rearranged configuration of a-SiO2 with surface OH after HCl adsorption at 5.5 molecules/nm², 1.45 nm² supercell by HSE06//r²SCAN+rVV10 (remark: a rebuilt layer, which a real surface needn't reach; one patch of a glass that a learned potential made) → highest occupied level of the slab's upper half (relative to vacuum) -8.42 eV, lowest unoccupied level of the slab's upper half (relative to vacuum) -2.03 eV
AlN(0001), with NH2 on three in four of the top Al atoms and NH3 on the rest, after replacing 1.0 NH2 per nm² by Br, 1.00 nm² cell by r²SCAN+rVV10 (remark: the polar slab has an unscreened field) → highest occupied level of the slab's upper half (relative to vacuum) -5.50 eV, lowest unoccupied level of the slab's upper half (relative to vacuum) -1.17 eV
hydroxylated anatase TiO2(001) with a terminal OH coverage of 4.7 per nm², in which 4.7 OH per nm² have been replaced by Br, 1.28 nm² supercell by r²SCAN+rVV10 → highest occupied level of the slab's upper half (relative to vacuum) -7.51 eV, lowest unoccupied level of the slab's upper half (relative to vacuum) -5.85 eV
Br-covered Ge(100) at 7.8 Br atoms/nm², starting from the clean p(2×2) buckled-dimer surface, 1.28 nm² supercell by r²SCAN+rVV10 (remark: a rebuilt layer, which a real surface needn't reach; this method missed its lab check on level shifts) → highest occupied level of the slab's upper half (relative to vacuum) -6.17 eV, lowest unoccupied level of the slab's upper half (relative to vacuum) -5.14 eV
hydroxylated monoclinic HfO2(001), with 7.6 bridging OH per nm², after replacing 0.9 OH per nm² by Cl, 1.05 nm² cell by r²SCAN+rVV10 → highest occupied level of the slab's upper half (relative to vacuum) -7.13 eV, lowest unoccupied level of the slab's upper half (relative to vacuum) -2.61 eV
F-substituted 4H-SiC(0001):OH (initially one OH per top-layer Si, 12.2 OH nm⁻² replaced), 0.98 nm² supercell by r²SCAN+rVV10 (remark: a rebuilt layer, which a real surface needn't reach; on the hexagonally stacked one of this polytype's two terraces; the starting surface has a lower form; this method missed its lab check on level shifts) → highest occupied level of the slab's upper half (relative to vacuum) -8.71 eV, lowest unoccupied level of the slab's upper half (relative to vacuum) -5.88 eV
initially bare MgO(100), after adsorbing 0.7 HBr per nm², 1.41 nm² cell by r²SCAN+rVV10 → highest occupied level of the slab's upper half (relative to vacuum) -6.16 eV, lowest unoccupied level of the slab's upper half (relative to vacuum) -1.73 eV
hydroxylated bixbyite In2O3(111) (3.4 bridging OH/nm²) after adsorption of 4.5 HF/nm², 1.78 nm² supercell by HSE06//r²SCAN+rVV10 (remark: a rebuilt layer, which a real surface needn't reach) → highest occupied level of the slab's upper half (relative to vacuum) -7.78 eV, lowest unoccupied level of the slab's upper half (relative to vacuum) -4.82 eV
β-Si3N4(0001) with 6.0 OH and 6.0 NH per nm², after replacing 6.0 OH per nm² by Cl, 1.50 nm² cell by HSE06//r²SCAN+rVV10 (remark: the starting surface has a lower form) → highest occupied level of the slab's upper half (relative to vacuum) -7.08 eV, lowest unoccupied level of the slab's upper half (relative to vacuum) -1.00 eV
a rearranged form of amorphous Al2O3 with OH, after replacing 3.6 OH per nm² by Cl, 1.11 nm² cell by r²SCAN+rVV10 (remark: a rebuilt layer, which a real surface needn't reach; one patch of a glass that a learned potential made) → highest occupied level of the slab's upper half (relative to vacuum) -7.63 eV, lowest unoccupied level of the slab's upper half (relative to vacuum) -3.29 eV
rearranged, otherwise clean β-Ga2O3(010) slab with HCl adsorbed at an areal density of 5.1 nm⁻², 1.37 nm² supercell by HSE06//r²SCAN+rVV10 (remark: a rebuilt layer, which a real surface needn't reach) → highest occupied level of the slab's upper half (relative to vacuum) -8.64 eV, lowest unoccupied level of the slab's upper half (relative to vacuum) -3.69 eV
rearranged configuration of a-Ta2O5 with surface OH after HF adsorption at 1.6 molecules/nm², 1.27 nm² supercell by HSE06//r²SCAN+rVV10 (remark: one patch of a glass that a learned potential made) → highest occupied level of the slab's upper half (relative to vacuum) -8.20 eV, lowest unoccupied level of the slab's upper half (relative to vacuum) -3.31 eV
pristine GaN(10-10) after adsorption of 1.0 HF/nm², 0.99 nm² supercell by HSE06//r²SCAN+rVV10 → highest occupied level of the slab's upper half (relative to vacuum) -6.78 eV, lowest unoccupied level of the slab's upper half (relative to vacuum) -3.90 eV
wurtzite ZnO(0001), hydroxylated (5.6 bridging OH nm⁻²), after HCl uptake of 5.5 nm⁻², 1.08 nm² supercell by r²SCAN+rVV10 (remark: a rebuilt layer, which a real surface needn't reach; the polar slab has an unscreened field) → highest occupied level of the slab's upper half (relative to vacuum) -7.10 eV, lowest unoccupied level of the slab's upper half (relative to vacuum) -5.37 eV
H-terminated Si(110) (one H per top Si atom) with 1.6 HF per nm² adsorbed, 1.25 nm² supercell by r²SCAN+rVV10 (remark: a rebuilt layer, which a real surface needn't reach; this method missed its lab check on level shifts) → highest occupied level of the slab's upper half (relative to vacuum) -5.22 eV, lowest unoccupied level of the slab's upper half (relative to vacuum) -3.94 eV
HF/Y2O3(111) (bixbyite phase, coverage 3.1 nm⁻², clean starting surface), 1.94 nm² supercell by r²SCAN+rVV10 → highest occupied level of the slab's upper half (relative to vacuum) -5.57 eV, lowest unoccupied level of the slab's upper half (relative to vacuum) -1.11 eV
HBr/a-InGaZnO4 (coverage 12.0 nm⁻², clean starting surface), 1.16 nm² supercell by HSE06//r²SCAN+rVV10 (remark: a rebuilt layer, which a real surface needn't reach; one patch of a glass that a learned potential made) → highest occupied level of the slab's upper half (relative to vacuum) -7.88 eV, lowest unoccupied level of the slab's upper half (relative to vacuum) -4.76 eV
InP(110) slab, initially bare, with F surface coverage of 10.9 atoms per square nanometre, 1.47 nm² supercell by r²SCAN+rVV10 (remark: a rebuilt layer, which a real surface needn't reach; this method missed its lab check on level shifts) → highest occupied level of the slab's upper half (relative to vacuum) -6.66 eV, lowest unoccupied level of the slab's upper half (relative to vacuum) -4.78 eV
chlorine-terminated (100) surface of Si0.5Ge0.5 in the 2×1 reconstruction, each dimer atom singly capped, following adsorption of 3.3 oxygen atoms per square nanometer, 1.23 nm² supercell by HSE06//r²SCAN+rVV10 (remark: a rebuilt layer, which a real surface needn't reach; one random arrangement of the alloy; r2SCAN+rVV10 missed its lab check on level shifts) → highest occupied level of the slab's upper half (relative to vacuum) -6.59 eV, lowest unoccupied level of the slab's upper half (relative to vacuum) -4.73 eV